{"compound": "SiHF3 on the Si-terminated (111) surface of NiSi2", "method": "r2SCAN+rVV10//rev-vdW-DF2", "remark": "the same calculation in rev-vdW-DF2 missed its lab check", "adsorption energy, with more negative values meaning stronger binding [eV]": -0.23, "formation energy w.r.t. HF(g) + SiH4(g) + H2(g) [eV]": -4.38}
{"compound": "SiH2(NEt2)2 adsorbed on amorphous Al2O3 with 7.2 OH per nm²", "system": "molecular adsorption, coverage 0.45 nm⁻²", "method": "RPBE-D3//r2SCAN+rVV10", "remark": "not checked against measurements; one small patch, and a learned potential made the glass; the surface is metastable, as it has a lower form", "Ead (negative values indicate attraction to the surface) [eV]": -1.29}
{"compound": "trisilylamine adsorbed on Si(111), with one CH3 on each top Si atom", "system": "molecular adsorption, coverage 0.87 nm⁻²", "method": "rev-vdW-DF2//r2SCAN+rVV10", "remark": "not checked against measurements", "Ead (negative values indicate attraction to the surface) [eV]": -0.37}
{"compound": "N2 adsorbed on α-quartz SiO2(0001) with 9.7 geminal silanols per nm²", "system": "coverage 0.70 per nm², intact", "method": "rev-vdW-DF2//r2SCAN+rVV10", "remark": "the same calculation in r2SCAN+rVV10 missed its lab check", "Ead (negative values indicate attraction to the surface) [eV]": -0.11}